First-principles data

SevenNet-0 (machine-learned potential) gives orthorhombic Hg₂MgSTe₂ in Imm2 a polycrystalline shear modulus in the Voigt-Reuss-Hill approximation of 9.70 GPa, a Hill Young's modulus EH of 26.73 GPa, a ν_VRH of 0.378, a polycrystalline P-wave velocity of 2.843 km s⁻¹, a transverse acoustic velocity vT in polycrystalline form of 1.260 km s⁻¹ and a Debye temperature from elastic constants of 132.9 K.
LDA (VWN) gives cubic Ru₇Pt in Im3̄m a largest on-site spin moment of 0.000 Bohr magnetons.